First-principles data

[optB88-vdW] TiNaCs2Cl6 [Fm-3m, no. 225]: spin polarization near the Fermi level = 100 %, maximum local spin moment = 0.900 μB
[HSEsol] Al4Pt5PdCe2 [Cmmm, no. 65], lattice parameters set to Ca2PdPt5Al4 values: spin polarization near the Fermi level = 4.16 %, maximum local spin moment = 0.993 μB
[GGA-PBEsol] CmPt2 [Fd-3m], +0.5% uniaxial strain along [111] (remark: doubtful): spin polarization near the Fermi level = -5.45 %
[GGA-PBEsol] VInF6 [Fm-3m, no. 225]: spin polarization near the Fermi level = 100 %, maximum local spin moment = 1.816 μB